Simulation summary

r2SCAN+rVV10 predicts that the band of the wag of SiH2 bonded to N and O (one mode per cell) at the reacting site before the step O-H* + O-SiH2(NHtBu)* → (O)2SiH2* + tBuNH2 (earlier: SiH2(NHtBu)2 binds at O-H and loses NHtBu as tBuNH2) on amorphous InGaZnO4 with 6.9 OH per nm² (1.2 nm² cell) (remark: such values missed their lab check in r2SCAN+rVV10; one small patch, and a learned potential made the glass) has a vibrational frequency in the harmonic approximation of 916 cm⁻¹.

r2SCAN+rVV10 predicts that the band of the bend of SH bonded to Mo (one mode per cell) at the reacting site after the step O-MoOCl3* + H2S → O-MoOCl2(SH)* + HCl (earlier: MoOCl4 binds at O-H and loses Cl as HCl) on (101) surface of α-cristobalite SiO2 with 4.9 Q³ silanols/nm² (1.6 nm² supercell) (remark: such values missed their lab check in r2SCAN+rVV10; the product may have lower forms; less sure, as it couples to atoms that were held) has a vibrational frequency in the harmonic approximation of 764 cm⁻¹ and a harmonic wavenumber with deuterium substituted for hydrogen of 549 cm⁻¹.

PBEsol predicts that the band of the bend of SiH bonded to three Si (2 modes per cell) at the reacting site after the step O-H* + O-HfCl3* → (O)2HfCl2* + HCl (earlier: HfCl4 binds at O-H and loses Cl as HCl) on Si(100)-(2×1) with 0.5 ML OH and 0.5 ML H (one of each on every dimer, OH all on one side of the row) (1.2 nm² supercell) (remark: the product may have lower forms) has a harmonic band position averaged over modes with intensities as weights of 581 cm⁻¹.

PBEsol predicts that the band of the symmetric N-C stretch of CH3 bonded to N (one mode per cell) at the reacting site before the step NMe2* → NMe* + CH3* (earlier: NMe2 is adsorbed alone) on bare molybdenum (110) substrate (1.1 nm² supercell) (remark: such values missed their lab check in r2SCAN+rVV10) has a vibrational frequency in the harmonic approximation of 913 cm⁻¹.